Q: What does ωB97M-V//ωB97X-D3(BJ) give for gaseous TiOI⁺ (cation of: iodooxotitanium)?
A: The lowest-energy spin multiplicity is 1.

Q: What does ωB97M-V//ωB97X-D3(BJ) give for gaseous GeCl2I⁺ (cation of: dichloroiodogermyl radical)?
A: The lowest-energy spin multiplicity is 1.

Q: What does ωB97M-V//ωB97X-D3(BJ) give for gaseous TaH2F⁺ (cation of: fluorodihydridotantalum)?
A: The lowest-energy spin multiplicity is 2.

Q: What does ωB97M-V//ωB97X-D3(BJ) give for gaseous SnMeBr (name: bromo(methyl)tin)?
A: The lowest-energy spin multiplicity is 1.

Q: What does ωB97M-V//ωB97X-D3(BJ) give for gaseous Mo(C2H4)(CO)3⁺ (cation of: tricarbonyl(ethylene)molybdenum)?
A: The lowest-energy spin multiplicity is 2.

Q: What does ωB97M-V//ωB97X-D3(BJ) give for gaseous IrMeCl3⁻ (anion of: trichloro(methyl)iridium) (remark: a ground state's spin is unsure)?
A: The lowest-energy spin multiplicity is 1.

Task: estimate the ωB97M-V//ωB97X-D3(BJ) result for gaseous HfS⁻ (anion of: hafnium monosulfide).
Answer: lowest-energy spin multiplicity 2

Task: estimate the ωB97M-V//PBE0-D3(BJ) result for gaseous Cu(tfac) (tfac: trifluoroacetylacetonato).
Answer: spin multiplicity 2S+1 of the electronic ground state 1

Task: estimate the ωB97M-V//ωB97X-D3(BJ) result for gaseous TiF(NH2) (name: amidofluorotitanium).
Answer: lowest-energy spin multiplicity 3

Task: estimate the ωB97M-V//ωB97X-D3(BJ) result for gaseous MoOCl3.
Answer: 2S+1 (ground state) 2

Q: What does ωB97M-V//ωB97X-D3(BJ) give for gaseous SbO2⁻ (anion of: antimony dioxide)?
A: The lowest-energy spin multiplicity is 1.

Q: What does ωB97M-V//PBE0-D3(BJ) give for gaseous As(OH)2?
A: The spin multiplicity 2S+1 of the electronic ground state is 2.

Q: What does ωB97M-V//PBE0-D3(BJ) give for gaseous NbCl4?
A: The spin multiplicity 2S+1 of the electronic ground state is 2.

Task: estimate the ωB97M-V//ωB97X-D3(BJ) result for gaseous RuH(CO)2⁺ (cation of: dicarbonylhydridoruthenium).
Answer: lowest-energy spin multiplicity 1

Task: estimate the ωB97M-V//ωB97X-D3(BJ) result for gaseous TiF(NMe2)⁺ (cation of: (dimethylamido)fluorotitanium).
Answer: lowest-energy spin multiplicity 2

Task: estimate the ωB97M-V//ωB97X-D3(BJ) result for gaseous RuOF3 (name: trifluorooxoruthenium).
Answer: lowest-energy spin multiplicity 2